DFT results

According to r²SCAN, ZrTi2SnC [P4/mmm] has a field gradient Vzz (Zr) of -19.6 ×10²¹ V/m², a field gradient's asymmetry (Zr) of 0.03, a quadrupole coupling size (Zr) of 83.5 MHz, a highest NQR line (Zr) of 25.1 MHz, a field gradient Vzz (Ti) of -11.9 ×10²¹ V/m² and a field gradient's asymmetry (Ti) of 0.34.
At the r²SCAN level, Au3GeSb2 [No. 139] shows an electrons per atom (filled shells, Sb 5s) of 1.8, a band centre from the Fermi level (filled shells, Sb 5s) of -9.33 eV, an electrons per atom (filled shells, Sb 5p) of 3.4 and a band centre from the Fermi level (filled shells, Sb 5p) of -3.50 eV.
At the r²SCAN level, CdGa4As4S [No. 160] shows an electron density of states mass of 0.063 m_e, an effective density of conduction states at 300 K of 3.9e+17 per cm³, a distance to the next conduction band of 0.33 eV, a hole mass of 0.54 m_e, a hole density of states mass of 1.2 m_e and an effective density of valence states at 300 K of 3.3e+19 per cm³.
According to r²SCAN, Zr8MoSn2 [No. 71] has an electrons per atom (filled shells, Zr 4d) of 3.1, a band centre from the Fermi level (filled shells, Zr 4d) of -1.47 eV, an electrons per atom (filled shells, Mo 4d) of 5.4, a band centre from the Fermi level (filled shells, Mo 4d) of -1.84 eV, an electrons per atom (filled shells, Sn 5s) of 1.3 and a band centre from the Fermi level (filled shells, Sn 5s) of -8.05 eV.